First-principles data

With PBE+D3(BJ), we obtain for an atomically thin sheet of ordered Cd₀.₅Zn₀.₅Cl₂ [C2/m] (1-layer slab) a cleavage energy of 0.2 J/m2.